Simulation summary

amorphous In-Ga-Zn oxide (In:Ga:Zn = 2:1:1), In atom (with a share of the trapped electrons; neighbours O at 2.17, 2.21, 2.25 and 2.26 Å; nearest metal Ga at 2.75 Å; 1.69 Å from the defect) at an O vacancy (charge 0; the missing O was bonded to 1 In, 1 Ga and 1 Zn; nearest metals Ga at 1.5 Å, In at 1.7 Å, Zn at 2.0 Å, Ga at 3.1 Å and Zn at 3.5 Å)
functional: LAK ΔSCF on r2SCAN geometries
remark: not checked against measurements; a learned potential made the glass
core-level In 3d binding-energy shift (relative to its element's mean in the defect-free film): 0.06 eV